Computed values

We ran r²SCAN on Pd$_5$Ta (space group P2/m, monoclinic) and found that its DOS near E$_F$ (about ±0.4 eV) is 0.479 states/eV per atom.

We ran HSE on Ge$_2$HfSi$_6$Ti$_2$Zr (space group C2, monoclinic) and found that its DOS near E$_F$ (about ±0.4 eV) is 0.274 states/eV per atom, its highest Γ-point phonon frequency of the simulation cell is 398.8 cm⁻¹ and its ΔE$_{mix}$ vs. C2 HfTiGeSi$_3$ and C2 ZrTiGeSi$_3$ is 0.014 meV/atom.

When MnNi$_{10}$Sn (space group C2/m, monoclinic) is calculated with GGA-PBEsol, the DOS near E$_F$ (about ±0.4 eV) is 1.240 states/eV per atom, the spin polarization near the Fermi level is -25.28 %, the G$_H$ is 88.59 GPa, the polycrystalline Young's modulus (Hill) is 232.1 GPa, the largest atomic spin magnetic moment is 3.175 μ_B and the Voigt-Reuss-Hill Poisson ratio ν$_{VRH}$ is 0.310.

When Ag$_3$Hf$_2$TiZr$_6$ (space group Cmmm, orthorhombic) is calculated with WC, the DOS near E$_F$ (about ±0.4 eV) is 0.892 states/eV per atom.

When Ir6SiGe (space group I-42m) is calculated with r²SCAN, the DOS near E$_F$ (about ±0.4 eV) is 0.556 states/eV per atom, the highest Γ-point phonon frequency of the simulation cell is 417.4 cm⁻¹ and the ΔE$_{mix}$ vs. I4/mcm Ir$_3$Si and I4/mcm Ir$_3$Ge is 2.836 meV/atom.

We ran r²SCAN-L on Ag$_2$GaPd$_2$ (space group Fmmm, orthorhombic) and found that its DOS near E$_F$ (about ±0.4 eV) is 0.284 states/eV per atom.

When infinite-layer LaNiO$_2$ is calculated with DFT-LDA, the DOS near E$_F$ (about ±0.4 eV) is 0.346 states/eV per atom and the largest atomic spin magnetic moment is 0.000 μ_B.

When ditungsten nitride (W$_2$N) (space group Pmmn, orthorhombic) is calculated with DFT-LDA, the DOS near E$_F$ (about ±0.4 eV) is 0.345 states/eV per atom.

When GaMgP (space group P4/nmm, tetragonal) is calculated with DFT-LDA, the DOS near E$_F$ (about ±0.4 eV) is 0.317 states/eV per atom.

When AlCaDyIr$_2$ (space group C2, monoclinic) is calculated with GGA-PBEsol, the DOS near E$_F$ (about ±0.4 eV) is 1.361 states/eV per atom, the spin polarization near the Fermi level is -64.46 % and the largest atomic spin magnetic moment is 4.749 μ_B.

When TiZn$_3$Zr$_2$ (space group P4/mmm, tetragonal) is calculated with r²SCAN+rVV10, the DOS near E$_F$ (about ±0.4 eV) is 0.528 states/eV per atom.

We ran r²SCAN+SOC on CuRh$_2$RuTi$_8$ (space group I4/mmm, tetragonal) and found that its DOS near E$_F$ (about ±0.4 eV) is 0.655 states/eV per atom.

We ran GGA-PBEsol on C$_3$SSe$_2$Y$_6$ (space group C2/m, monoclinic) (+1% biaxial strain parallel to (001)) and found that its DOS near E$_F$ (about ±0.4 eV) is 0.158 states/eV per atom, its strain energy E$_s$ is 2.625 meV/atom and its mean in-plane stress (negative in compression) is 2.186 GPa.

We ran r²SCAN+D3(BJ) on PdNb2S4Se2 (space group C2/m) and found that its DOS near E$_F$ (about ±0.4 eV) is 0.157 states/eV per atom.

When Ag$_2$AlGaZr$_2$ (space group P$\bar{6}$m2, hexagonal) is calculated with mBEEF, the DOS near E$_F$ (about ±0.4 eV) is 0.602 states/eV per atom.

When CoIr (space group Fddd, orthorhombic) is calculated with HISS, the DOS near E$_F$ (about ±0.4 eV) is 0.365 states/eV per atom, the spin polarization near the Fermi level is 35.02 % and the largest atomic spin magnetic moment is 2.320 μ_B.